r2SCAN+rVV10 predicts that the 193Ir nuclear gamma resonance (NGR) spectrum of triclinic Y6IrCl10 [P-1] has a quadrupole splitting (Ir) of 7.55 mm/s, a field gradient Vzz (Ir) of 48.8 ×10²¹ V/m² and a field gradient's asymmetry (Ir) of 0.14.
r2SCAN gives the 197Au nuclear gamma resonance (NGR) spectrum of orthorhombic Ag2Au2Zn7 [Imm2] a quadrupole splitting (Au) of 1.10 mm/s, a field gradient Vzz (Au) of 10.2 ×10²¹ V/m² and a field gradient's asymmetry (Au) of 0.36.